Calculated properties

When the (Si_In + O_i) complex in cubic indium oxide (charge -1, C1 symmetry, local vibrational mode: the highest of 6 found about its light atoms, mainly a stretch of Si-O) is calculated with HSE06 at r²SCAN's lattice (remark: its lab check passed, but had no case like this; further local modes may be missing), the harmonic vibrational frequency is 977 cm^-1.

When Se on O's site in beta-Ga2O3 (C2/m) (threefold (two octahedral Ga neighbors) O site, charge +2, Se relaxed off the site, no free-carrier scattering, 1e20 defects/cm³) is calculated with HSE06 (partly with r²SCAN force constants) + T-matrix and Boltzmann transport (remark: the same calculation in r2SCAN missed its lab check on dopants that give free carriers; the defect's scattering is probably a little low; the longest shear waves are probably too slow), the average phonon-defect scattering rate at 1 THz due to force-constant changes only is 1.8 ns⁻¹.

When a 6-atom Co cluster on monolayer MoTe2 (unreacted with the surface) is calculated with DFT (PBEsol) (remark: the same calculation in r2SCAN+rVV10 missed its lab check; an atom lies within the surface; a larger cell may hold a lower, longer shape; rests on an intact structure that is metastable against reacting with the surface; the flat form isn't level), the total energy difference, heaped or upright configuration minus flat-lying configuration is -1.01 eV.

When an O atom (neighbours Zn at 1.93 Å (which has 4 O), In at 2.08 Å (4 O), In at 2.10 Å (5 O); 2.38 Å from the defect) at an O vacancy holding two H (charge 0; as two H on metals; the missing O was bonded to 2 In and 1 Ga; nearest metals Ga at 1.8 Å, In at 2.1 Å, In at 2.5 Å, Ga at 3.0 Å and Zn at 3.0 Å) in a-InGaZnO (In:Ga:Zn = 2:3:1) is calculated with r2SCAN meta-GGA (remark: not checked against measurements; a learned potential made the glass; with the core hole its sign may differ), the O 1s binding energy shift without final-state effects, relative to the O average in the defect-free film is 0.20 eV and the O 1s binding energy shift in the initial-state approximation, relative to the same atom without the defect is 0.57 eV.

When S on O's site next to S on O's site in monoclinic HfO2 (P21/c) (charge -1, spin 1/2, on the O site with 3 Hf at a mean 2.08 Å and the O site with 3 Hf at a mean 2.08 Å, about C1 symmetry, nucleus: O with 4 Hf at 2.11 to 2.26 Å, 2.11 Å from the atom with the most spin) is calculated with r²SCAN on HSE06 geometries, the ¹⁷O quadrupolar coupling constant CQ is 0.49 MHz and the net unpaired spin inside the atomic Voronoi polyhedron is 0.079 electrons.

We ran PBEsol on HSE06 geometries on a regular Si-Si bond with added F (charge -1; 1.0 Å into the Si from the interface; nearest its centre are F at 0.4 Å, Si at 2.1 Å and O at 2.5 Å) in a stack of Si4O5N2-covered Si(001) (remark: atoms' shifts narrowly missed their lab check; one small model of the interface; atoms move off their sites; a bond of the stack has broken) and found that its defect-induced initial-state Si 2p CLS of a single atom at 6.0 Å from the centre of the defect is -0.21 eV.

We ran DFT-LDA on polar orthorhombic (Pca21) Hf0.25Zr0.75O2 with Sc on 12.5% of the cation sites and compensating vacancies on 3.12% of the O sites (no applied stress, one SQS realization with cell contents Zr21Hf7Sc4O62) (remark: the polar phase is strongly distorted) and found that its mean static k value at fixed strain is 31.7, its κ along the long axis a (static, fixed strain) is 22.0, its static dielectric tensor component ε22 at constant strain is 28.7 and its static k value along the polar c axis at fixed strain is 44.4.

We ran DD-PBE0 on HSE06 geometries on the (Si_C + Va_C) complex in diamond (carbon) (charge 0, spin 1, about D3d symmetry, nucleus: Si with 6 C at 1.98 to 1.99 Å, part of the defect, 1.98 Å from the atom with the most spin) (remark: the isotropic part lacks core polarization) and found that its ²⁹Si isotropic hyperfine coupling constant is 79.6 MHz and its axial component b of the ²⁹Si hyperfine tensor (A∥ = a + 2b) is -1.46 MHz.